{"formula": "α-cristobalite SiO2(101) with a single-silanol density of 4.9 × 10^14 cm⁻²", "case": "etch step (*CH2)2(*O)SiF + H(g) → (*CH2)(*O)SiF• + *CH3 (H• breaking the Si-C back bond, from the C side; CH2 in place of two of the site's O neighbours), 1.63 nm² cell", "xc": "ωB97M-V//r2SCAN+rVV10 with a CCSD(T) cluster correction", "remark": "not checked against measurements; the product probably lies well above its usual form", "ΔE_rxn (separated reactants → product) [eV]": -0.10}
{"formula": "IrBr3", "sg": "C2/m, monoclinic", "xc": "r2SCAN+rVV10//rev-vdW-DF2", "remark": "not checked against measurements; has imaginary modes", "formation enthalpy (from solid Ir and Br₂ gas) [eV atom⁻¹]": -0.6}